Calculated properties

formula	symmetry	observed	functional	remark	result
Ag	#225	shear modulus = 28 GPa (single crystal), Young's modulus = 82.7 GPa (isotropic), C11 = 124 GPa (A1, single crystal, 298 K, adiabatic), C12 = 90 GPa (fcc, single crystal), C44 = 46.1 GPa (single crystal)	PBE	-	avg. Fermi velocity vF 13.91 10⁵ m/s; G_Hill 27.66 GPa; aggregate Young's modulus Y (VRH) 75.46 GPa; elastic stiffness c11 112.5 GPa; elastic stiffness c12 82.69 GPa; elastic stiffness c44 41.83 GPa
AgBiSe2	#123	-	revPBE+D3(BJ)	doubtful	avg. Fermi velocity vF 3.888 10⁵ m/s